Calculated properties

1. InGaZnO4 (amorphous, low density, 5.53 g/cm³), In atom (with a share of the trapped electrons; neighbours O at 2.09, 2.23, 2.38 and 2.40 Å; nearest metal Zn at 2.65 Å; 1.89 Å from the defect) at an O vacancy (charge 0; the missing O was bonded to 1 In, 1 Ga and 2 Zn; nearest metals In at 1.9 Å, Zn at 2.0 Å, Zn at 2.2 Å, Ga at 2.3 Å and Zn at 3.6 Å): HSE06 ΔSCF on r2SCAN geometries (remark: not checked against measurements; a learned potential made the glass) In 3d XPS binding energy shift vs. the mean over In atoms in the defect-free film -0.69 eV